r²SCAN ΔSCF gives an In atom (with a share of the trapped electrons; neighbours O at 2.10, 2.19, 2.23 and 2.28 Å; nearest metal Ga at 2.62 Å; 4.56 Å from the defect) at interstitial H (charge -1; as a hydroxyl; nearest metals Ga at 2.5 Å, Ga at 2.5 Å, Ga at 2.6 Å, Ga at 2.6 Å and Ga at 3.0 Å) in amorphous In-Ga oxide (In:Ga = 1:5) (remark: not checked against measurements; a learned potential made the glass; metals trap two of the electrons, and in HSE06 such forms are almost never as stable as charge +1; without the cell's charged background, about 0.2 eV higher per unit of positive charge) an E_B(In 3d) − ⟨E_B(In 3d, defect-free film)⟩ of -0.75 eV.
LAK ΔSCF on r²SCAN geometries predicts that an In atom (with a share of the trapped electrons; neighbours O at 2.10, 2.16, 2.21 and 2.27 Å; nearest metal Ga at 2.73 Å; 1.8 Å from the defect) at an O vacancy (charge 0; the missing O was bonded to 2 In and 1 Ga; nearest metals Ga at 1.6 Å, In at 1.8 Å, In at 2.5 Å, In at 3.3 Å and In at 3.5 Å) in a-InGaZnO (In:Ga:Zn = 4:1:1) (remark: not checked against measurements; a learned potential made the glass) has an E_B(In 3d) − ⟨E_B(In 3d, defect-free film)⟩ of -0.22 eV.
r²SCAN ΔSCF predicts that an In atom (neighbours O at 2.06, 2.10, 2.11, 2.17 and 2.19 Å; nearest metal Zn at 3.17 Å; 2.39 Å from the defect) at an O vacancy (charge +2; the missing O was bonded to 2 In and 1 Zn; nearest metals In at 2.4 Å, Zn at 2.6 Å, In at 2.8 Å, In at 3.0 Å and In at 3.1 Å) in amorphous oxide of In and Zn in the atomic ratio 2:1 (remark: not checked against measurements; a learned potential made the glass; without the cell's charged background, about 0.2 eV higher per unit of positive charge) has an E_B(In 3d) − ⟨E_B(In 3d, defect-free film)⟩ of 0.13 eV.
r²SCAN ΔSCF predicts that an In atom (neighbours O at 2.11, 2.12, 2.12 and 2.13 Å; H at 2.05 Å; nearest metal In at 3.27 Å; 2.05 Å from the defect) at interstitial H (charge -1; as H on metal; nearest metals In at 2.0 Å, In at 2.1 Å, In at 2.4 Å, In at 2.8 Å and In at 3.3 Å) in a-In2O3 (remark: not checked against measurements; a learned potential made the glass; usually not the lowest form at this charge; without the cell's charged background, about 0.2 eV higher per unit of positive charge) has an E_B(In 3d) − ⟨E_B(In 3d, defect-free film)⟩ of 0.30 eV.
r²SCAN ΔSCF gives the nearest metal to an H on metal at an O vacancy holding two H (charge 0) in amorphous InGaZnO4 of low density (4.75 g/cm³) (remark: not checked against measurements; a learned potential made the glass; some sites include a lasting rearrangement of the glass) an In 3d chemical shift with respect to the average In 3d binding energy in the defect-free film, highest of 6 sites where that atom is indium of 0.31 eV, an intersite spread in the chemical shift of the In 3d photoelectron binding energy (1σ, restricted to the 6 sites where that atom is In) of 0.16 eV, an avg. ΔBE(Zn 2p) (6 Zn sites, vs. mean Zn BE of the defect-free film) of 0.08 eV, a minimum Zn 2p core-level binding-energy shift over 6 Zn sites (relative to the Zn mean in the defect-free film) of -0.50 eV, a Zn 2p chemical shift with respect to the average Zn 2p binding energy in the defect-free film, highest of 6 sites where that atom is zinc of 0.41 eV and an intersite spread in the chemical shift of the Zn 2p photoelectron binding energy (1σ, restricted to the 6 sites where that atom is Zn) of 0.35 eV.
LAK ΔSCF on r²SCAN geometries predicts that an In atom (neighbours O at 2.08, 2.11, 2.13, 2.13, 2.38 and 2.41 Å; nearest metal Ga at 3.05 Å) in a-InGaZnO (In:Ga:Zn = 2:3:1) (sample 5, generated by quenching, no defect introduced) (remark: not checked against measurements; a learned potential made the glass) has an E_B(In 3d) − ⟨E_B(In 3d, defect-free film)⟩ of 0.03 eV.
r²SCAN ΔSCF on HSE06 geometries gives an In atom (bonded to 4 O at 2.11 to 2.21 Å; 2.6 Å from the defect's centre; 0.4 Å into the amorphous Al2O3 from the interface) at an O vacancy with added 2 F (charge 0; 2.3 Å into the amorphous Al2O3 from the interface) in a stack of amorphous Al2O3 film on amorphous InGaZnO4 (remark: atoms' shifts narrowly missed their lab check; one small model of the interface) an In 3d BE shift vs. the same atom without the defect of 0.52 eV.
HSE06 ΔSCF on r²SCAN geometries gives an In atom (with a share of the trapped electrons; neighbours O at 2.09, 2.14, 2.16 and 2.54 Å; nearest metal Zn at 2.52 Å; 1.72 Å from the defect) at an O vacancy (charge 0; the missing O was bonded to 3 In and 1 Zn; nearest metals In at 1.7 Å, Zn at 1.9 Å, In at 2.5 Å, In at 2.6 Å and In at 3.2 Å) in a-InGaZnO (In:Ga:Zn = 2:1:3) (remark: not checked against measurements; a learned potential made the glass; includes a lasting rearrangement of the glass) an E_B(In 3d) − ⟨E_B(In 3d, defect-free film)⟩ of -0.69 eV.
r²SCAN ΔSCF on HSE06 geometries gives an In atom (bonded to 4 O at 2.02 to 2.19 Å and 1 N at 2.28 Å; bonded to the added N; 0.1 Å into the amorphous InGaZnO4 from the interface) at an O vacancy with added N (charge +1; 0.3 Å into the amorphous InGaZnO4 from the interface) in a stack of amorphous SiO2 film on amorphous InGaZnO4 (remark: atoms' shifts narrowly missed their lab check; one small model of the interface; includes a wider rearrangement of the stack) an In 3d BE shift vs. the same atom without the defect of 0.13 eV.
HSE06 ΔSCF on r²SCAN geometries gives an In atom (neighbours O at 2.10, 2.15, 2.21 and 2.25 Å; H at 1.83 Å; nearest metal In at 3.53 Å; 1.83 Å from the defect) at an O vacancy holding two H (charge 0; as two H on metals; the missing O was bonded to 3 In; nearest metals In at 2.0 Å, In at 2.1 Å, In at 2.2 Å, In at 3.3 Å and Zn at 3.3 Å) in amorphous oxide of In and Zn in the atomic ratio 5:1 (remark: not checked against measurements; a learned potential made the glass) an E_B(In 3d) − ⟨E_B(In 3d, defect-free film)⟩ of 0.11 eV.
HSE06 ΔSCF on r²SCAN geometries predicts that an In atom (with a share of the trapped electrons; neighbours O at 2.16, 2.23 and 2.29 Å; nearest metal Zn at 2.89 Å; 2.73 Å from the defect) at interstitial H (charge -1; as a hydroxyl; nearest metals Zn at 2.5 Å, Zn at 2.6 Å, Ga at 2.7 Å, In at 2.7 Å and In at 2.8 Å) in a-InGaZnO (In:Ga:Zn = 5:1:6) (remark: not checked against measurements; a learned potential made the glass; it may ionize in a larger cell; metals trap two of the electrons, and in HSE06 such forms are almost never as stable as charge +1; includes a lasting rearrangement of the glass; without the cell's charged background, about 0.2 eV higher per unit of positive charge) has an E_B(In 3d) − ⟨E_B(In 3d, defect-free film)⟩ of -0.27 eV.
r²SCAN ΔSCF gives an In atom (neighbours O at 2.05, 2.08, 2.09, 2.13 and 2.61 Å; nearest metal Ga at 3.18 Å; 2.47 Å from the defect) at an O vacancy (charge +2; the missing O was bonded to 2 In, 1 Ga and 1 Zn; nearest metals In at 2.5 Å, Zn at 2.5 Å, In at 2.6 Å, Ga at 3.1 Å and Ga at 3.1 Å) in amorphous In-Ga-Zn oxide (In:Ga:Zn = 3:2:1) (remark: not checked against measurements; a learned potential made the glass; without the cell's charged background, about 0.2 eV higher per unit of positive charge) an E_B(In 3d) − ⟨E_B(In 3d, defect-free film)⟩ of 0.28 eV.
HSE06 ΔSCF gives an In atom (bonded to 5 O at 2.03 to 2.50 Å; 2.4 Å from the defect's centre; 3.1 Å into the amorphous In2O3 from the interface) at an O vacancy (charge 0; 1.3 Å into the amorphous In2O3 from the interface) in a stack of amorphous HfO2 film on amorphous In2O3 (remark: atoms' shifts narrowly missed their lab check; one small model of the interface) an In 3d BE shift (reference: mean peak position inside the amorphous In2O3, defect absent) of -0.14 eV.